* GeSe [Pmn21]: the RPA on parting layers (on PBE's orbitals, with r2SCAN+D4's spacing and relaxation) exfoliation energy by the RPA 19.1 meV/Å²